Crystal, Symmetry, System, Method, Remark, Result
LaYAl2, P4/mmm, "(110) face, 20.6 Å slab", DFT-LDA, doubtful: it includes the strain energy of another functional's geometry, surface energy 1.22 J m⁻²
YSc4Al3N8, R3m, "substitutional As on the N site (site 7 of 8), 3.12% As substitution", r2SCAN meta-GGA, -, calculated largest energy gap near the Fermi level 0.369 eV; calculated highest occupied to lowest unoccupied eigenvalue gap 0.369 eV
ZrCu2Si2, I4/mmm, "(100) face, 7.4 Å slab", DFT (PBEsol), -, density of electronic states g(E) within roughly 0.2 eV on either side of the Fermi level 0.558 states/eV per atom
ZrNb2Mo2, Cmcm, "(001) face, 4.7 Å slab", HSE06 hybrid DFT, -, calculated band gap E_g 0.00 eV